DFT results

According to HSE, Am3Cr4LuO12 (Pm, no. 6) has a calculated least direct gap of 3.12 eV.
At the HSE level, Mn3CoMgO8 (C2/m, no. 12) (remark: In HSE06's run a moment on Co fell from 1.80 to 0.03 μB. In many like cases that we examined, a state that kept its moment lay lower in HSE06, so this gap may be a higher state's, and far off) shows a calculated least direct gap of 3.27 eV.